DFT results

C11H11ClN2Sn (space group P-1, No. 2) | r2SCAN+rVV10 | elastic constant (C24) 0.1 GPa | elastic constant (C25) 1.0 GPa | elastic constant (C26) -5.1 GPa | elastic constant (C34) 0.9 GPa | elastic constant (C35) -0.6 GPa | elastic constant (C36) 0.2 GPa
NiPtCu6 (space group P4/mmm) | DFT-r2SCAN | elastic constant (C11) 227 GPa | elastic constant (C12) 162 GPa | elastic constant (C13) 166 GPa | elastic constant (C33) 216 GPa | elastic constant (C44) 90.1 GPa | elastic constant (C66) 90.0 GPa